First-principles data

crystal, space group, functional, average volume per atom [A^3/atom]
Mg3S2Se, "Immm, orthorhombic", DFT (LDA), 18
ZnGa2Te4 (zinc gallium telluride), "I-42m, tetragonal", DFT-r2SCAN, 31
Li2WPd9, "P4/mmm, tetragonal", DFT-r2SCAN, 15
Ti4Al, Imma, DFT-r2SCAN, 17
Ba2PdSe, "R-3m, rhombohedral", DFT-PBEsol, 34
Nb11Mo, "Cmmm, orthorhombic", DFT-r2SCAN, 18
Cs2PdH4, "P42/mnm, tetragonal", BLYP, 27
Zr2VN3, "Immm, orthorhombic", DFT-PBEsol, 11